Calculations on negative charge carriers (e⁻) in Cs2Ni3S4 (space group P6_3/mmc) with r2SCAN + SOC (remark: The undoped crystal's own electrons and holes change the coefficient by 10 μV/K or more up to 10¹⁸ per cm³ at 900 K, and the second set's often at heavier doping and lower temperature too. Those values hang on the gap, and on giving electrons and holes the same relaxation time. r2SCAN usually makes a gap too narrow. HSE06 gives these bands a gap of 2.37 eV) yield a maximum S²σ/τ at room temperature of 28 ×10¹⁰ W/(m K² s), a maximum S²σ/τ at 600 K of 42 ×10¹⁰ W/(m K² s) and a maximum S²σ/τ at 900 K of 45 ×10¹⁰ W/(m K² s).

With r2SCAN, we obtain for Sr3CaMn2O5S2 (space group I-4m2) a √⟨u_c²⟩ of O at 298 K of 0.101 Å, an rms thermal displacement of O atoms normal to the c axis at 298 K of 0.082 Å, a √⟨u_c²⟩ of S at 298 K of 0.097 Å and an rms thermal displacement of S atoms normal to the c axis at 298 K of 0.108 Å.

With r2SCAN, we obtain for BaMnPtO6 (space group P312) (for T = 300 K) a κ-weighted median phonon group velocity for transport along the least conductive direction of 1.5 km s⁻¹ and a τ_median of heat carriers along the axis of smallest κ of 15 ps.

With r2SCAN, we obtain for Sr4RuO6 (space group R-3c) (for T = 300 K) a median mean free path of heat-carrying phonons of 27 nm, a median vg of heat-carrying phonons of 2.9 km s⁻¹ and a median relaxation time of heat-carrying phonons of 7.0 ps.